DFT results

formula, case, method, remark, Bader charge of the reacting O atom at the transition state [e], Bader charge of the reacting H atom at the transition state [e], Bader charge of the reacting Ru atom at the transition state [e], Bader charge of the reacting C atom at the transition state [e]
methylated a-SiO2 (SiOCH model) with 2.8 Si-CH3 and 1.4 OH per nm², "reaction O-H* + Ru(cymene)(chd) → O-Ru(chd)(cymene·H)* (Ru(cymene)(chd) = (1,3-cyclohexadiene)(p-cymene)ruthenium) at a full inhibitor layer of bis(dimethylamino)dimethylsilane (bound by SiMe2(NMe2)2 + H* → SiC4H12N* + C2H7N; 0.7 per nm²), in-plane cell area 1.45 nm²", r²SCAN+rVV10, an unconfirmed saddle; one patch of a glass that a learned potential made; the slab may have a lower form, -1.44, 0.42, 0.79, -0.16